DFT results

With r²SCAN with HSE06 band edges, we obtain for substitutional nitrogen on the sulfur site in Ag2Al2TeS3 in C2, no. 5 (Wyckoff site 2b, x = 0, y = 0.74, z = 0.5) a (0/-1) thermodynamic transition level above the valence band edge of 0.22 eV and a (0/-1) thermodynamic transition level below the conduction band edge of 2.38 eV.
With DFT-HSE06, we obtain for substitutional chlorine on the oxygen site in Y(SeO3)F in P2_1/m, no. 11 (on the 2e position, fractional coordinates 0.08, 0.25, 0.48) a (+1/0) thermodynamic transition level above the valence band edge of 2.32 eV, a (+1/0) thermodynamic transition level below the conduction band edge of 3.18 eV, a (0/-1) thermodynamic transition level above the valence band edge of 3.27 eV and a (0/-1) thermodynamic transition level below the conduction band edge of 2.23 eV.
With DFT-HSE06, we obtain for a zinc-site vacancy in zinc gallium selenide in P-42m, no. 111 a (-1/-2) thermodynamic transition level above the valence band edge of 1.28 eV and a (-1/-2) thermodynamic transition level below the conduction band edge of 0.89 eV.
With DD-RSH-CAM, we obtain for interstitial Be in MgBe2S3 in Cc a (+2/0) thermodynamic transition level above the valence band edge of 3.76 eV, a (+2/0) thermodynamic transition level below the conduction band edge of 1.12 eV, a (0/-1) thermodynamic transition level above the valence band edge of 4.22 eV, a (0/-1) thermodynamic transition level below the conduction band edge of 0.65 eV, a (-1/-2) thermodynamic transition level above the valence band edge of 4.50 eV and a (-1/-2) thermodynamic transition level below the conduction band edge of 0.37 eV.
Calculations on substitutional beryllium on the boron site in calcite-type scandium borate with r²SCAN with HSE06 band edges (remark: further charges may be stable) yield a (0/-1) thermodynamic transition level above the valence band edge of 1.40 eV and a (0/-1) thermodynamic transition level below the conduction band edge of 4.89 eV.
Calculations on a cadmium-site vacancy in CdC4N2H4Cl2 in C2/m, no. 12 with DFT-HSE06 (remark: further charges may be stable) yield a (+2/+1) thermodynamic transition level above the valence band edge of 0.73 eV, a (+2/+1) thermodynamic transition level below the conduction band edge of 3.12 eV, a (+1/0) thermodynamic transition level above the valence band edge of 1.37 eV, a (+1/0) thermodynamic transition level below the conduction band edge of 2.48 eV, a (0/-2) thermodynamic transition level above the valence band edge of 1.42 eV and a (0/-2) thermodynamic transition level below the conduction band edge of 2.42 eV.
With DD-RSH-CAM, we obtain for substitutional silicon on the boron site in Ag2AlBSe4 in I-4, no. 82 a (+1/-1) thermodynamic transition level above the valence band edge of 2.31 eV and a (+1/-1) thermodynamic transition level below the conduction band edge of 0.48 eV.
With DD-RSH-CAM, we obtain for O vacancy in Bi6HfO8(PO4)2 in C2 (site 2b at 0 0.76 0.5) (remark: further charges may be stable) a (+2/0) thermodynamic transition level above the valence band edge of 3.38 eV and a (+2/0) thermodynamic transition level below the conduction band edge of 1.59 eV.